{"formula": "Mg3Au2Zn2", "sg": "Cmmm", "case": "neutral Au vacancy, 28-atom cell, from the pure elements", "xc": "PET-OMat-S (machine-learned potential)", "defect formation enthalpy ΔHf [eV]": 1.46}
{"formula": "Ba₃InS₄Cl", "sg": "I4/mcm, No. 140", "case": "neutral O interstitial defect (Oᵢ), 36-atom host supercell, chemical potentials taken from the elemental phases", "xc": "MACE-MPA-0 (machine-learned potential)", "defect formation enthalpy ΔHf [eV]": -1.31}
{"formula": "Zn₃Al₂O₆", "sg": "R3m, No. 160", "case": "neutral Zn vacancy (VZn) (site 2 of 3), 44-atom host supercell, chemical potentials taken from the elemental phases", "xc": "HSE06 hybrid DFT", "remark": "doubtful: it includes the strain energy of another functional's geometry", "defect formation enthalpy ΔHf [eV]": 6.53}
{"formula": "ordered Ba₀.₅Sr₀.₅Ga₂O₄", "sg": "P3̄1m, No. 162", "case": "neutral Li interstitial defect (Liᵢ), 42-atom host supercell, chemical potentials taken from the elemental phases", "xc": "DFT (PBEsol)", "defect formation enthalpy ΔHf [eV]": 0.33}
{"formula": "HfPt₃Se₆Te₂", "sg": "P3m1, No. 156", "case": "neutral Pt vacancy (VPt) (site 3 of 3), 36-atom host supercell, chemical potentials taken from the elemental phases", "xc": "rev-vdW-DF2", "remark": "doubtful: it includes the strain energy of another functional's geometry", "defect formation enthalpy ΔHf [eV]": 2.40}
{"formula": "HfZrCN", "sg": "I-4m2", "case": "neutral Hf vacancy (next to 4 C and 2 N), 32-atom cell, from the pure elements", "xc": "DFT-LDA", "remark": "doubtful: it includes the strain energy of another functional's geometry", "defect formation enthalpy ΔHf [eV]": 7.15}
{"formula": "Y8Si3Te3Se", "sg": "R-3m", "case": "neutral Si vacancy, 30-atom cell, from the pure elements", "xc": "HSE06 hybrid DFT", "remark": "doubtful: it includes the strain energy of another functional's geometry", "defect formation enthalpy ΔHf [eV]": 2.67}
{"formula": "Ca₂AgIn₈", "sg": "P4/mmm, No. 123", "case": "neutral Ag vacancy (VAg), 44-atom host supercell, chemical potentials taken from the elemental phases", "xc": "DFT (PBEsol)", "defect formation enthalpy ΔHf [eV]": 0.42}
{"formula": "Cu₂GeTe₃", "sg": "Fdd2, No. 43", "case": "neutral Ge vacancy (VGe), 24-atom host supercell, chemical potentials taken from the elemental phases", "xc": "HSE06 hybrid DFT", "remark": "doubtful: it includes the strain energy of another functional's geometry", "defect formation enthalpy ΔHf [eV]": 2.14}
{"formula": "Ti₉VSi₆", "sg": "P312, No. 149", "case": "neutral Ti vacancy (Vac_Ti) (site 1 of 4), 32-atom host supercell, chemical potentials taken from the elemental phases", "xc": "r2SCAN+rVV10", "defect formation enthalpy ΔHf [eV]": 2.93}
{"formula": "ordered Cd₀.₁₂₅Zn₀.₈₇₅O", "sg": "Pmm2, No. 25", "case": "neutral O vacancy (VO) (site 2 of 5), 32-atom host supercell, chemical potentials taken from the elemental phases", "xc": "MACE-MPA-0 (machine-learned potential)", "defect formation enthalpy ΔHf [eV]": 4.30}
{"formula": "Hf₁₀Ga₆C", "sg": "P3̄1m, No. 162", "case": "neutral Hf on the Ga site (HfGa), 34-atom host supercell, chemical potentials taken from the elemental phases", "xc": "PET-OMat-S (machine-learned potential)", "defect formation enthalpy ΔHf [eV]": 2.37}